Simulation summary

[RPBE on rescaled r2SCAN geometries] Ti [P63/mmc, hexagonal], free-standing 1.78 nm thick (10-11) film, 16 atomic layers, both faces Ti-terminated and cut 0.37 Å above the next layer (remark: functionals differ widely on its moments): N(EF) = 0.964 states/(eV atom)
[PBEsol] otherwise hydrogen-covered silicon (110) face, band of the Si-H stretch of SiH bonded to Ge and two Si (one mode per cell) beside the reacting site before the step B2H6(g) → BH3* + BH3(g) (at two bonded surface atoms (bare Ge and bare Ge)), 1.3 nm² cell: harmonic vibrational frequency = 2061 cm^-1
[LAK on r2SCAN geometries] amorphous In-Ga-Zn oxide (In:Ga:Zn = 2:3:1), O atom (neighbours Ga at 1.86 Å (which has 4 O), Ga at 2.09 Å (6 O), In at 2.22 Å (5 O), In at 2.33 Å (5 O); 3.44 Å from the defect) at an O vacancy holding one H (charge -1; as H on metal; the missing O was bonded to 2 In and 2 Ga; nearest metals Ga at 1.8 Å, In at 2.4 Å, Ga at 2.5 Å, In at 3.1 Å and In at 3.3 Å) (remark: such values missed their lab check; a learned potential made the glass; it may ionize in a larger cell; metals trap two of the electrons, and in HSE06 such forms are almost never as stable as charge +1): oxygen-17 quadrupolar coupling C_Q = -2.74 MHz, electric-field-gradient (EFG) asymmetry η = 0.79
[LAK on r2SCAN geometries] non-crystalline Ga-Zn oxide of metal composition Ga:Zn = 2:1, Zn atom (neighbours O at 1.87, 1.92, 1.94 and 2.46 Å; nearest metal Ga at 2.82 Å; 2.81 Å from the defect) at interstitial H (charge +1; as a hydroxyl; nearest metals Ga at 2.3 Å, Ga at 2.5 Å, Ga at 2.5 Å, Ga at 2.7 Å and Zn at 2.8 Å) (remark: such values missed their lab check; a learned potential made the glass; includes a lasting rearrangement of the glass): ⁶⁷Zn NMR quadrupolar coupling parameter C_Q = 43.6 MHz, electric-field-gradient (EFG) asymmetry η = 0.54